{"formula": "CaFe2Si2", "sg": "Fmmm", "xc": "PET-OMat-S (machine-learned potential)", "average volume per atom [Å^3/atom]": 15}
{"formula": "LaTa2Ir2", "sg": "I4/mmm", "xc": "OFR2", "remark": "doubtful: it includes the strain energy of another functional's geometry", "ΔHf [eV per atom]": -0.6}